Calculated properties

Calculations on Sr2HfTiO6 (space group Pmm2, orthorhombic) with PBEsol (remark: without LO-TO splitting) yield an ω_max(Γ) of 781 cm^-1.

Calculations on Ir2Ag3Cu11 (space group P3m1) with PET-OMat-S (machine-learned potential) (remark: without LO-TO splitting) yield an ω_max(Γ) of 247 cm^-1.